CaNd2Ni4Ga2 (space group C2/m) / GGA-PBEsol / average DOS within approximately ±0.4 eV of the Fermi level: 1.797 states/eV per atom / degree of spin polarisation around EF: 66.40 % / maximum atom-resolved spin moment: 3.027 μB
La3In4Ge (space group I4/mcm), neutral V_{In}, 32-atom supercell / HSE / average DOS within approximately ±0.4 eV of the Fermi level: 0.523 states/eV per atom
Y3Sc2 (space group R-3m), (11-20) surface, 6.8 Å film / rMS-RPBEl (remark: doubtful: it includes the strain energy of another functional's geometry) / surface energy γ: 1.10 J/m^2
(001) YPdGa surface (space group Pnma), 15.0 Å thick film / GGA-PBEsol / surface energy γ: 1.62 J/m^2
SrCa3Zn4O8 (space group Pm) / MACE-MPA-0 (machine-learned potential) / Voigt–Reuss–Hill shear modulus: 49.10 GPa / E_Hill: 120.0 GPa / maximum zone-centre phonon frequency ω_max of the modelled cell: 581.0 cm^-1 / excess enthalpy over a mechanical mixture of Pnma SrZnO2 and Pnma CaZnO2: 8.968 meV/atom / Poisson's ratio (Hill): 0.222 / isotropic aggregate VP: 5.348 km/s
MgPtPd2 (space group P4/mmm), Cu substituting for Pd, 1 in 16 / GGA-PBEsol / substitution energy E_sub: 0.16 eV
Mn5NiS8 (space group I-4m2), Ti_{Mn} (6-fold site), 1 out of 10 / HSE / average DOS within approximately ±0.4 eV of the Fermi level: 0.212 states/eV per atom / degree of spin polarisation around EF: 98.64 % / net magnetic moment of the simulation cell (spin only): 15 μB / maximum atom-resolved spin moment: 4.344 μB
Cs2NaWF6 (space group Fm-3m), neutral Na_{i}, 30-atom supercell / GGA-PBEsol (remark: doubtful: the average over energy may be far from the value at the Fermi level itself, and can even change the other way) / average DOS within approximately ±0.4 eV of the Fermi level: 0.791 states/eV per atom